{"formula": "orthorhombic Tb3CoPd2Al3", "sg": "Imm2", "xc": "GGA-PBE", "lattice constant a [Å]": 4.364, "lattice constant b [Å]": 21.25, "lattice constant c [Å]": 7.673}
{"formula": "cubic CaCdCo4O8", "sg": "F-43m", "case": "P = 10 GPa", "xc": "GGA-PBE", "lattice constant a [Å]": 8.314, "density [g/cm³]": 5.966, "mean distance to the nearest neighbour [Å]": 1.942, "shortest distance from Cd to its first shell of neighbours [Å]": 2.102, "longest distance from Cd to its first shell of neighbours [Å]": 2.102, "change in volume [%]": -4.951}